DFT results

compound  space group  theory  result
KIO3  Pc  r²SCAN  d$_{h}$ 24.6 pC/N; maximum shear-mode piezoelectric charge coefficient 37.7 pC/N; maximum thickness-shear mode (TSM) coupling k² 18.7 %
Li2WO4  P-1  r²SCAN  frequency of the highest optical mode at q = 0 neglecting LO–TO splitting 856 1/cm; absolute Raman efficiency of the dominant line in the 700–1400 cm⁻¹ window 409.5 10⁻⁹ per cm and steradian; combined scattering efficiency of all Raman peaks from 700 to 1400 cm⁻¹ (longitudinal optical phonons omitted) 882.2 10⁻⁹ per cm and steradian; peak area of the strongest Raman mode in the 700–1400 cm⁻¹ region normalized to the area of the entire spectrum 28 %